Computed values

a free-standing (011) film of 8 cation layers cut from polar orthorhombic (Pca21) HfO2, polar axis c, with 3 × (O replaced by NH) on each face per 37 Å² cell | one-shot HSE06 on r2SCAN+rVV10 orbitals and geometries (remark: not checked against measurements; it may have no barrier to the lower form; sensitive to the arrangement of H; only metastable; the k-mesh can miss a band edge) | electron affinity (from the bulk band edge, polarization's negative face): 0.27 eV